DFT results

PtB (space group P63/mmc) was studied in DFT-r2SCAN, where its total magnetic moment per atom equals 0.00 μB per atom.

Sn2Ni3Sc2 (space group P-4m2, No. 115) was studied in DFT-r2SCAN, where its total magnetic moment per atom equals 0.00 μB per atom.

Within DFT-PBE, CdPtSr (space group Pnma, No. 62) is found to have a total magnetic moment per atom of 0.00 μB per atom.

Within DFT-r2SCAN, Al3RuSi2 (space group I4cm, No. 108) is found to have a total magnetic moment per atom of 0.00 μB per atom.

Within DFT-r2SCAN, PbTlPd (space group Fmmm, No. 69) is found to have a total magnetic moment per atom of 0.00 μB per atom.

Within DFT-PBE, PtV5 (space group P-3m1, No. 164) is found to have a total magnetic moment per atom of 0.00 μB per atom.

Re47Nb (space group P-62m, No. 189) was studied in DFT-r2SCAN, where its total magnetic moment per atom equals 0.00 μB per atom.

ditellurium iodide (space group C2/m, No. 12) was studied in rev-vdW-DF2, where its total magnetic moment per atom equals 0.00 μB per atom.

Within DFT-r2SCAN, BaTh2Au2 (space group I4/mmm) is found to have a total magnetic moment per atom of 0.00 μB per atom.

Within DFT-r2SCAN, TmB2C2 (space group P4/mbm, No. 127) (remark: 4f moments left out) is found to have a total magnetic moment per atom of 0.00 μB per atom.

Within DFT (LDA), Ni2ErAs2 (space group I4/mmm, No. 139) (remark: 4f moments left out) is found to have a total magnetic moment per atom of 0.00 μB per atom.

Within r2SCAN+rVV10, AcS (space group P-6m2) is found to have a total magnetic moment per atom of 0.00 μB per atom.

Rh2SrP2 (space group I4/mmm, No. 139) was studied in DFT-PBE, where its total magnetic moment per atom equals 0.00 μB per atom.